Calculated properties

Task: estimate the HSE06 result for a Na_i center in B1 PbS (chemical potentials referenced to the elemental phases) (remark: a lower state may be missing; not checked against measurements).
Answer: defect formation enthalpy with the Fermi energy at midgap -0.02 eV, stable charge state q at midgap EF 1 e and defect formation energy of the +1 charge state for EF at the valence band edge -0.42 eV

Q: What does HSE06 give for Lu on Hf's site next to interstitial Li in monoclinic HfO2 (space group P21/c) (in its lowest form at each charge) (remark: the supercell may bias an open shell's anisotropy; it may have changed its form; not checked against measurements)?
A: The change in charged-state formation energy at EF = VBM, q = +1, hydrostatic ΔV/V = +1.5% is -204 meV and the ΔE^f (q = +1, EF = Ev, σ ∥ [100], ε = -1%) is 40 meV.

Q: What does PBEsol give for zirconium atoms randomly occupying aluminum lattice sites in Cu-Al compound CuAl2 (space group I4/mcm, tetragonal) (9% of Al sites, equivalent to 6.2 per 100 total lattice sites) (remark: many defects may have changed form on relaxing; not fully relaxed)?
A: The closest Zr···Zr contact is 2.83 angstrom, the minimum Zr–Cu nearest-neighbor distance is 2.58 angstrom, the minimum Zr–Al nearest-neighbor distance is 2.74 angstrom, the closest Cu···Cu contact is 2.37 angstrom, the minimum Cu–Al nearest-neighbor distance is 2.36 angstrom and the closest Al···Al contact is 2.52 angstrom.

Q: What does G0W0@ωB97X-D3(BJ)//ωB97X-D3(BJ) give for gaseous Ta(NtBu)(NMe2)3 (name: (tert-butylimido)tris(dimethylamido)tantalum) (remark: not checked against measurements)?
A: The ionisation energy of occupied level 1, counted from the highest, degenerate levels grouped is 7.6 eV, the ionisation energy of occupied level 2, counted from the highest, degenerate levels grouped is 8.2 eV, the ionisation energy of occupied level 3, counted from the highest, degenerate levels grouped is 8.9 eV, the ionisation energy of occupied level 4, counted from the highest, degenerate levels grouped is 11.3 eV, the ionisation energy of occupied level 5, counted from the highest, degenerate levels grouped is 11.7 eV and the ionisation energy of occupied level 6, counted from the highest, degenerate levels grouped is 11.8 eV.

Q: What does binary-encounter-Bethe (BEB) theory on G0W0 levels//ωB97X-D3(BJ) give for gaseous Pt(CO)2(OH2) (name: aquadicarbonylplatinum) (remark: not checked against measurements)?
A: The total electron-impact ionization cross section Q_ion(10 eV) is 0.510 Å², the total electron-impact ionization cross section Q_ion(12 eV) is 1.65 Å², the total electron-impact ionization cross section Q_ion(15 eV) is 3.24 Å², the total electron-impact ionization cross section Q_ion(20 eV) is 6.33 Å², the total electron-impact ionization cross section Q_ion(30 eV) is 11.1 Å² and the total electron-impact ionization cross section Q_ion(50 eV) is 15.1 Å².

Q: What does r²SCAN ΔSCF give for Mg on Si's site next to interstitial O in 4H-SiC (space group P63mc) (4H polytype, charge -2, on the Si site with 4 C at 1.88 to 1.89 Å and the C site with 4 Si at 1.88 to 1.90 Å, atom: O with 1 C at 1.42 Å, 1 Si at 1.60 Å and 1 Mg at 1.89 Å, part of the defect) (remark: such values missed their lab check)?
A: The O 1s XPS chemical shift vs. O on the C site (q = +2) is -3.32 eV, the initial-state term of ΔEB(O 1s) (reference: O on the C site, defect charge +2) is -4.32 eV and the final-state screening term in ΔEB(O 1s) relative to O_C(q = +2) is 1.00 eV.

Task: estimate the PBEsol on r²SCAN geometries result for diffusion of interstitial manganese in ruthenium silicide RuSi (space group Pm-3m, cubic) (remark: not checked against measurements).
Answer: migration energy for three-dimensional diffusion 0.16 eV, solution energy at the highest saddle point, relative to bulk Mn 6.25 eV, energy of the true interstitial relative to the lowest-energy configuration, in which it occupies a host site 0.00 eV and interstitial migration energy Em along a path that never takes a substitutional site 0.16 eV

Q: What does B2GP-PLYP-D3(BJ)//ωB97X-D3(BJ) give for the gas-phase dissociative ionization e⁻ + Mg(OH)(dmap) → Mg(dmap) + OH⁺ + 2 e⁻ (dmap: 1-dimethylamino-2-propoxo) (remark: not checked against measurements)?
A: The thermochemical threshold at 0 K is 17.84 eV.

Q: What does r²SCAN+rVV10 give for Ru at the coincidence interface of Cu(111) with two sheets of 2H-MoS2 (area per solute 1.04 nm², supercell with 19:12 surface cells, rotation angle 6.6°, in-plane strains in MoS2 of -0.2% and -0.2%) (remark: not checked against measurements; an idealized interface, with no sites tried inside the MoS2; includes a transfer of charge that parted faces wouldn't have)?
A: The surface segregation energy, substitutional solute in bulk Cu to the MoS2 fracture surface, negative if bound is 2.83 eV.

Q: What does harmonic transition-state theory on r²SCAN+rVV10//rev-vdW-DF2 give for the reaction Ti(N(CH3)2)2Cl2* → Ti(CH3NCH2)(N(CH3)2)Cl2* + H* on Al-terminated γ-TiAl(110) precovered with 7.3 Cl per nm² (1.37 nm² surface supercell) (remark: the same calculation in rev-vdW-DF2 missed its lab check on clean surfaces' barriers; the layer has a lower arrangement that the search missed; the barrier may be too high, as the path starts above the reactants' lowest state; the surface itself rearranges; counts from the reactant's rearranged layer; the top may be too high, as its layer is in a higher form than the reactant's; the search may have missed a lower arrangement of the layer; may include a further rebuilding of the surface; the layer is metastable; the barrier may be too low, as DFT didn't follow the whole path; any barrier to entering the layer is left out; the slab's lower magnetic state isn't used; may be too fast, as any rise to the separated fragments isn't counted)?
A: The log10 of the reactive sticking coefficient at 300 °C, neglecting site blocking by the layer is -7.0.

Q: What does LC-ωPBE-D3(BJ)/SMD//B3LYP-D4 give for H2O2-induced Ge–Si bond oxidation with F⁻ participation in aqueous medium for a cluster mimicking SiGe (Ge(OH)3-SiH3) (multi-step oxidation pathway, 3 extra explicit waters, 1 mol L⁻¹ pre-associated etchant) (remark: this method missed its lab check)?
A: The relative free energy of intermediate 3 with respect to the isolated reactants (bond broken and not replaced, at 25 °C) is -10.4 kJ/mol, the Gibbs free energy of the fourth transition state (Si-F bond cleavage) relative to the separated reactants at 25 °C is 47.2 kJ/mol, the Gibbs energy of the fourth intermediate relative to the separated reactants (with the bond broken and nothing in its place, 25 °C) is 15.4 kJ/mol, the Gibbs energy of the fifth transition state relative to the separated reactants (Ge-O forms, O-O breaks and H transfer, 25 °C) is 91.1 kJ/mol and the G(product complex) − G(separated reactants) at 25 °C is -443.1 kJ/mol.

Q: What does PBEsol give for the band of the Si-O stretch of OH bonded to Si (mixed with the symmetric N-C stretch of CH3 bonded to N; one mode per cell) at the reacting site after the step O-H* + HfCp(NMe2)3 → O-Hf(NMe2)3* + CpH on α-cristobalite SiO2(101) surface with 4.9 single silanol groups per nm² (1.6 nm² supercell) (remark: such values missed their lab check in r2SCAN+rVV10; the product may have lower forms)?
A: The harmonic wavenumber is 972 1/cm.

Q: What does rev-vdW-DF2 give for Al-terminated Ni2Al3(10-11) slab carrying adsorbed Al(N(CH3)2)F2 (remark: this method missed its lab check)?
A: The adsorption energy E_ads (negative = bound) is -2.90 eV and the reaction energy of formation from solid aluminum and the gases CH4, NH3, HF and H2 is -3.89 eV.

Q: What does harmonic transition-state theory on rev-vdW-DF2 give for the reaction CoCp2* → Co(cyclo[CCHCHCHCH])(Cp)* + H* on Co/Si-terminated CoSi(100) precovered with 3.8 I per nm² (1.56 nm² cell) (remark: this method missed its lab check on clean surfaces' barriers; the search may have missed a lower arrangement of the layer; any barrier to entering the layer is left out; may be too fast, as any rise to the separated fragments isn't counted)?
A: The log10 of the reactive sticking coefficient at 300 °C, neglecting site blocking by the layer is 0.0.

Q: What does r2SCAN give for a Sr_Hf center in ordered Hf0.5Zr0.5O2 (space group Pc, monoclinic) (polar o-phase, (001) planes stacked Hf/Zr/Hf/Zr, q = 0)?
A: The Bader charge of one O atom 4.7 Å from the defect center is -1.37 e.

Q: What does RPBE//rev-vdW-DF2 give for Al(CH3)3 adsorbed on Mo(321) precovered with 3.0 (CH3)3CN per nm² (1.67 nm² cell) (remark: the same calculation in rev-vdW-DF2 missed its lab check on clean surfaces; it may split as it lands; the layer has a lower arrangement that the search missed; the search may have missed a lower arrangement of the layer)?
A: The adsorption energy E_ads (negative = bound) is 0.56 eV.